Computed values

alpha-P3N5 in No. 15 was studied in HSE06, where its cell length a equals 8.104 angstrom, its b lattice parameter equals 5.854 angstrom, its unit-cell edge length c equals 9.150 angstrom, its ρ_calc equals 2.767 g/cm^3, its mean nearest-neighbour (NN) spacing equals 1.576 angstrom and its cell angle beta (conventional cell) equals 115.7 °. Experimentally, P3N5 (α) has a density of 2.77 g/cm³. Within r2SCAN+D3(BJ), HfSn4S8Se2 in No. 12 (under biaxial strain of -3% in the (001) plane) is found to have a cell length a of 22.23 angstrom, a b lattice parameter of 3.565 angstrom, a unit-cell edge length c of 9.012 angstrom, a ρ_calc of 5.139 g/cm^3, a mean nearest-neighbour (NN) spacing of 2.554 angstrom and a shortest bond length from Se to its first coordination sphere of 2.649 angstrom.